Crystal & Space group & Method & Computed absolute offset of the optical energy gap from 5.2 eV [eV] \\
\hline
SnHfBa$_{2}$O$_{6}$ & P4/mmm, #123 & derived from G0W0 with the Bethe-Salpeter equation (from r²SCAN) & 0.12 \\
Al$_{2}$S$_{3}$ & R$\bar{3}$c, #167 & derived from G0W0 with the Wannier-Mott model (from r²SCAN) & 1.47 \\
LiNaS & Pnma, #62 & derived from G0W0 with the Bethe-Salpeter equation (from r²SCAN) & 0.02 \\